Computed values

We ran DFT (PBE) on CoNbRuTi (space group P4mm) and found that its density is 8.538 g/cm³, its mean distance to the nearest neighbour is 2.636 Å, its lattice constant a is 3.066 Å, its lattice constant c is 6.223 Å and its mean distance from the Nb site to its 14 nearest neighbours is 2.870 Å.
We ran PBE+D3(BJ) on SnZnO2 (space group P4mm) and found that its lattice constant a is 3.884 Å, its lattice constant c is 4.441 Å, its density is 5.357 g/cm³ and its mean distance to the nearest neighbour is 2.073 Å.
We ran DFT (PBE) on Mn6RuPdN2 (space group P4/mmm) (remark: doubtful) and found that its net moment is 1.20 μB/atom.
When LaLuAl2O6 (space group Pmma) (-2.4% biaxial strain in the (010) plane) is calculated with DFT (PBE), the mean electron mass is 0.75 m_e.
When FH₇Mg₄ (space group Amm2) is calculated with PET-MAD-S 1.6 (machine-learned potential), the energy of formation is -0.69 eV/atom.
We ran HSE06@PBE on a two-dimensional structure of ordered HfTe₀.₅Se₀.₅S and found that its ionization energy is 5.97 eV.
As measured, unstrained CsBr (CsCl type, Pm-3m) has a band gap of 7.3 eV (mostly low-temperature values). When CsCl-type cesium bromide (space group Pm3̄m) (-1.2% biaxial strain in the (110) plane) is calculated with HSE06@PBE, the calculated smallest direct gap is 5.775 eV.
We ran HSE06@PBE on AlInMgO₄ (space group Imma) (-2.25% biaxial strain in the (001) plane) and found that its calculated smallest direct gap is 4.527 eV.
When cubic cadmium sulphide (space group F4̄3m) (-1% biaxial strain in the (110) plane) is calculated with DFT (PBEsol), the lowest optical phonon at the zone centre (negative if imaginary) is 237.2 cm⁻¹.
When Zn3HgSe4 (space group Pm) (-1.5% biaxial strain in the (010) plane) is calculated with DFT (PBEsol), the lattice constant a is 6.586 Å, the lattice constant b is 4.115 Å, the lattice constant c is 6.953 Å, the density is 6.279 g/cm³, the mean distance to the nearest neighbour is 2.450 Å and the shortest distance from Se to its first shell of neighbours is 2.401 Å.
We ran DFT (PBEsol) on AsAu₂O₈P (space group C2) (+0.5% biaxial strain in the (001) plane) and found that its calculated band gap is 1.67 eV.
When B₄Ca₄Co₁₃ (space group Cmmm) is calculated with DFT (PBE), the largest spin moment on one atom is 1.640 μB.